First-principles data

formula; symmetry; system; functional; result
vanadium diboride (VB₂); R3̄m, no. 166; on the lattice of CrB2; DFT-r2SCAN; lowest ω_opt(Γ) (< 0 if imaginary) 324.3 1/cm
Bi₂Sr₂O₂Te₃; C2/m, no. 12; -; DFT-HSE06; calculated band-gap energy 1.34 eV